Ca₅Y₃Mn₃Ti₅O₂₄ (P1) was studied in HSE06 hybrid DFT, where its computed minimum vertical gap between the valence and conduction bands equals 1.82 eV.